a-InGaZnO₄ (low density, 5.53 g/cc), O atom (bonded to 1 In, 1 Ga and 1 Zn; 3.14 Å from the defect) at interstitial H (charge +1; as a hydroxyl; nearest metals Zn at 2.4 Å, Ga at 2.5 Å, Ga at 2.5 Å, In at 2.6 Å and In at 3.0 Å); HSE06 on r²SCAN geometries (remark: such values missed their lab check; a learned potential made the glass); ¹⁷O quadrupolar coupling constant C_Q 6.04 MHz
amorphous In-Ga-Zn oxide (In:Ga:Zn = 2:1:1), O atom (bonded to 1 In and 2 Ga at 1.85 to 2.16 Å), defect-free, quenched sample 5; LAK on r²SCAN geometries (remark: such values missed their lab check; a learned potential made the glass; the sign means little, as η is near 1); ¹⁷O quadrupolar coupling constant C_Q 4.85 MHz
a-InGaO (In:Ga = 3:1), O atom (bonded to 4 In at 2.12 to 2.31 Å), defect-free, quenched sample 4; r2SCAN meta-GGA (remark: such values missed their lab check; a learned potential made the glass); ¹⁷O quadrupolar coupling constant C_Q 2.31 MHz; quadrupolar asymmetry 0.31
amorphous multicomponent oxide with In, Ga and Zn cations in a mole ratio of 2:1:2, O atom (bonded to 2 In and 2 Zn; 3.07 Å from the defect) at an O vacancy holding one H (charge +1; as H on metal; the missing O was bonded to 2 Ga and 1 Zn; nearest metals Ga at 1.8 Å, Zn at 2.1 Å, Ga at 2.3 Å, Zn at 2.9 Å and In at 3.2 Å); r2SCAN meta-GGA (remark: such values missed their lab check; a learned potential made the glass); ¹⁷O quadrupolar coupling constant C_Q -3.11 MHz; quadrupolar asymmetry 0.45